Simulation summary

crystal	case	method	remark	log10 k$_{fwd}$ (s⁻¹ per site, unit coverages) at 200 °C	log10 k$_{fwd}$ (s⁻¹ per site, unit coverages) at 300 °C	log10 k$_{fwd}$ (s⁻¹ per site, unit coverages) at 400 °C	log10 of the site-normalized backward rate constant in s⁻¹ at unit coverages, 300 °C
ALD surface step HCOOH* + Cl* → HCOO* + HCl* on Ir(111) with 7.8 nm⁻² of preadsorbed Cl	1.03 nm² surface supercell	harmonic transition-state theory on optB88-vdW//rev-vdW-DF2	the same calculation in rev-vdW-DF2 missed its lab check on clean surfaces' barriers; the search may have missed a lower arrangement of the layer	2.9	4.1	4.9	5.8